Simulation summary

At the PBEsol level, RuIr₂NbO₈ (Imm2) (+1.5% shear strain between [100] and [010]) shows a mean NN distance of 1.971 Å, a d_min(O–first shell) of 1.939 Å and a first-shell O bond distance (max.) of 2.059 Å. At the PBE+D3(BJ) level, Re4S5Se3 (Pm) (-4.5% biaxial strain in the (001) plane, other dimensions held) shows a mean NN distance of 2.406 Å, a d_min(Re–first shell) of 2.359 Å and a first-shell Re bond distance (max.) of 2.915 Å. At the PBEsol level, a sheet of HfSn2S5Se (-1.2% biaxial strain in its plane) shows a mean NN distance of 2.543 Å, a vertical distance between the top and bottom atoms of 3.128 Å, a d_min(Sn–first shell) of 2.535 Å and a first-shell Sn bond distance (max.) of 2.653 Å. According to PBEsol, ordered SnS₀.₂₅Se₀.₇₅ (Pmmm) (on the lattice of Cd4SSe3) has a mean NN distance of 2.766 Å and an avg. NN distance at the Sn site (6 neighbors) of 2.786 Å.